Computed values

[Pb(C₃H₃O₄)(H₂O)₃]⁺ dissolved in water, roughly square pyramidal, singlet, ligand bound by 2 carboxyl O, protonated at carboxyl O; ligand, in any protonation state: malonate
functional: ωB97M-V/SMD//B3LYP-D4 with no outer waters
intrinsic atomic orbital charge on Pb: 1.34 e
intrinsic atomic orbital charge on the malonate ligand: -0.65 e
mean intrinsic atomic orbital charge per water ligand: 0.10 e
intrinsic atomic orbital charge on the most positive H: 0.435 e